Computed values

Crystal; System; Method; Remark; Valence band edge of boron phosphide relative to the vacuum below the polar layer [eV]
monolayer boron phosphide on a polar monolayer of α-In2Se3-type Ga2S3; 2×2 on √3×√3 cells, rotated by 30°, the polar layer strained to fit, the polar layer's dipole away from boron phosphide, which lies on its sixfold side; rev-vdW-DF2 with spin-orbit coupling; "not checked against measurements; rough, as the gap is nearly or fully closed"; -4.336